DFT results

MgRhNiIn [F-43m]; DFT-HSE06; computed bandgap energy 0.00 eV